Computed values

Pca2₁ ZrO2 with 12.5% Nb on cation sites and 6.25% N on anion sites, σ = 0, Zr28Nb4O60N4 SQS (one configuration), monodomain, direction 1 = longest axis, direction 3 = +P defined from the fluorite structure by LDA (remark: not checked against measurements) → piezoelectric coefficient d33 -2.5 pm/V, piezoelectric coefficient d31 -1.5 pm/V, piezoelectric coefficient d32 -2.9 pm/V, piezoelectric coefficient d15 -3.1 pm/V, piezoelectric coefficient d24 9.8 pm/V, effective thin-film piezoelectric constant d33,f, clamped in plane, along c -4.08 pm/V
o-HfO2:Zr (Pca2₁, 25% of cations) with the dopants filling successive neighbouring cation planes stacked along [100], at zero stress, Hf24Zr8O64 supercell without domain walls, tensor axes: 1 long axis, 3 along P (P = 0 in fluorite) by PBEsol (remark: not checked against measurements) → piezoelectric coefficient d33 -2.2 pm/V, piezoelectric coefficient d31 -2.5 pm/V, piezoelectric coefficient d32 -2.1 pm/V, piezoelectric coefficient d15 -2.6 pm/V, piezoelectric coefficient d24 7.9 pm/V, effective thin-film piezoelectric constant d33,f, clamped in plane, along c -3.63 pm/V
wurtzite GaN with Ca on 8.33% of the cation sites and Ti on 8.33% of the cation sites, stress-free, one quasi-random Ga40Ca4Ti4N48 cell, single domain by PBEsol (remark: the same calculation in r2SCAN+rVV10 missed its lab check) → piezoelectric coefficient d33 5.5 pm/V, piezoelectric coefficient d31 -2.2 pm/V, piezoelectric coefficient d15 -3.8 pm/V, effective thin-film piezoelectric constant d33,f, clamped in plane, along c 3.99 pm/V
ZrO2 (polar orthorhombic Pca2₁) doped with Y on 12.5% of the cation sublattice and charge-balanced by vacancies on 3.12% of O sites, σ = 0, Zr28Y4O62 SQS (one configuration), monodomain, direction 1 = longest axis, direction 3 = +P defined from the fluorite structure by LDA (remark: not checked against measurements; a more distorted form of the stress-free polar phase is lower) → piezoelectric coefficient d33 -3.4 pm/V, piezoelectric coefficient d31 8.1 pm/V, piezoelectric coefficient d32 -5.1 pm/V, piezoelectric coefficient d15 2.6 pm/V, piezoelectric coefficient d24 13.8 pm/V, effective thin-film piezoelectric constant d33,f, clamped in plane, along c -2.46 pm/V
polar orthorhombic Hf0.5Zr0.5O2 with both Ge substitution (6.25% of cation sites) and uncompensated O-site vacancies (3.12% of O sites), σ = 0, Hf15Zr15Ge2O62 SQS (one configuration), monodomain, direction 1 = longest axis, direction 3 = +P defined from the fluorite structure by LDA (remark: not checked against measurements; functionals disagree widely) → piezoelectric coefficient d33 -5.6 pm/V, effective thin-film piezoelectric constant d33,f, clamped in plane, along c -7.47 pm/V
polar orthorhombic (Pca21) HfO2 with Al on 12.5% of the cation sites and compensating vacancies on 3.12% of the O sites, with the dopants clustered on neighbouring sites, stress-free, Hf28Al4O62 cell, single domain, axis 1 the long one and 3 along the polarization as counted from fluorite by LDA (remark: not checked against measurements) → piezoelectric coefficient d33 -3.3 pm/V, piezoelectric coefficient d31 -2.3 pm/V, piezoelectric coefficient d32 -1.1 pm/V, piezoelectric coefficient d15 -3.0 pm/V, piezoelectric coefficient d24 5.3 pm/V, effective thin-film piezoelectric constant d33,f, clamped in plane, along c -4.31 pm/V
polar orthorhombic (Pca21) ZrO2 with N on 3.12% of the anion sites and F on 3.12% of the anion sites, at zero stress, Zr32O60N2F2 supercell without domain walls, tensor axes: 1 long axis, 3 along P (P = 0 in fluorite) by r2SCAN+rVV10 (remark: not checked against measurements) → piezoelectric coefficient d33 -1.8 pm/V, piezoelectric coefficient d31 -2.4 pm/V, piezoelectric coefficient d32 -3.0 pm/V, piezoelectric coefficient d15 -2.9 pm/V, piezoelectric coefficient d24 7.8 pm/V, effective thin-film piezoelectric constant d33,f, clamped in plane, along c -3.48 pm/V
w-Al0.67Sc0.33N with Zn at 12.5% of the metal sites and charge-balancing vacancies at 4.17% of the N sites, zero stress, one Al26Sc16Zn6N46 special quasirandom structure (SQS), single-domain by r2SCAN+rVV10 (remark: this method missed its lab check) → piezoelectric coefficient d33 25.9 pm/V, piezoelectric coefficient d31 -9.1 pm/V, piezoelectric coefficient d15 -2.7 pm/V, effective thin-film piezoelectric constant d33,f, clamped in plane, along c 13.84 pm/V
Pca2₁ Hf0.25Zr0.75O2 with an uncompensated oxygen-vacancy concentration of 1.56% of the O sublattice, σ = 0, Zr24Hf8O63 SQS (one configuration), monodomain, direction 1 = longest axis, direction 3 = +P defined from the fluorite structure by r2SCAN+rVV10 (remark: not checked against measurements) → piezoelectric coefficient d33 -3.4 pm/V, piezoelectric coefficient d31 -2.0 pm/V, piezoelectric coefficient d32 -2.7 pm/V, piezoelectric coefficient d15 -2.5 pm/V, piezoelectric coefficient d24 7.7 pm/V, effective thin-film piezoelectric constant d33,f, clamped in plane, along c -4.90 pm/V
wz-GaN:Li,Nb with 4.17% Li and 4.17% Nb as percentages of all cation sites, zero stress, one Ga44Li2Nb2N48 special quasirandom structure (SQS), single-domain by PBEsol (remark: the same calculation in r2SCAN+rVV10 missed its lab check) → piezoelectric coefficient d33 3.4 pm/V, piezoelectric coefficient d31 -1.6 pm/V, piezoelectric coefficient d15 -3.2 pm/V, effective thin-film piezoelectric constant d33,f, clamped in plane, along c 2.50 pm/V
wz-ZnO with Ti and compensating vacancies on 4.17% and 4.17% of the cation lattice sites, respectively, zero stress, one Zn44Ti2O48 special quasirandom structure (SQS), single-domain by LDA (remark: the same calculation in r2SCAN+rVV10 missed its lab check) → piezoelectric coefficient d33 14.2 pm/V, piezoelectric coefficient d31 -6.9 pm/V, piezoelectric coefficient d15 -13.6 pm/V, effective thin-film piezoelectric constant d33,f, clamped in plane, along c 6.94 pm/V
polar orthorhombic (Pca21) HfO2 with La on 12.5% of the cation sites and Ta on 12.5% of the cation sites, stress-free, one quasi-random Hf24La4Ta4O64 cell, single domain, axis 1 the long one and 3 along the polarization as counted from fluorite by PBEsol (remark: not checked against measurements; the polar phase is strongly distorted; uncertain, as one strain is very soft) → piezoelectric coefficient d33 -7.8 pm/V, piezoelectric coefficient d31 -11.8 pm/V, piezoelectric coefficient d32 -0.3 pm/V, piezoelectric coefficient d15 -15.3 pm/V, piezoelectric coefficient d24 9.5 pm/V
wz-GaN:Zn,Ge with 4.17% Zn and 4.17% Ge as percentages of all cation sites, zero stress, one Ga44Zn2Ge2N48 special quasirandom structure (SQS), single-domain by r2SCAN+rVV10 (remark: this method missed its lab check) → piezoelectric coefficient d33 2.7 pm/V, piezoelectric coefficient d31 -1.4 pm/V, piezoelectric coefficient d15 -3.2 pm/V, effective thin-film piezoelectric constant d33,f, clamped in plane, along c 1.96 pm/V
polar orthorhombic (Pca21) HfO2 with Al on 3.12% of the cation sites and Ta on 3.12% of the cation sites, stress-free, one quasi-random Hf30AlTaO64 cell, single domain, axis 1 the long one and 3 along the polarization as counted from fluorite by HSE06 (remark: not checked against measurements) → piezoelectric coefficient d33 -1.7 pm/V, piezoelectric coefficient d31 -5.9 pm/V, piezoelectric coefficient d32 -1.3 pm/V, piezoelectric coefficient d15 -5.0 pm/V, piezoelectric coefficient d24 5.9 pm/V, effective thin-film piezoelectric constant d33,f, clamped in plane, along c -3.47 pm/V
wz-GaN:Zn,Ti with 25% Zn and 25% Ti as percentages of all cation sites, zero stress, one Ga24Zn12Ti12N48 special quasirandom structure (SQS), single-domain by LDA (remark: the same calculation in r2SCAN+rVV10 missed its lab check) → piezoelectric coefficient d33 6.2 pm/V, piezoelectric coefficient d31 -2.8 pm/V, piezoelectric coefficient d15 -3.2 pm/V, effective thin-film piezoelectric constant d33,f, clamped in plane, along c 3.81 pm/V
Lu-doped wurtzite GaN with Lu on 16.7% of cation sites, zero stress, one Ga40Lu8N48 special quasirandom structure (SQS), single-domain by PBEsol (remark: the same calculation in r2SCAN+rVV10 missed its lab check) → piezoelectric coefficient d33 6.6 pm/V, piezoelectric coefficient d31 -3.0 pm/V, piezoelectric coefficient d15 -3.8 pm/V, effective thin-film piezoelectric constant d33,f, clamped in plane, along c 4.33 pm/V